First-principles data

[r²SCAN] VBO4 in P3121: average volume per atom = 11.9 Å³ per atom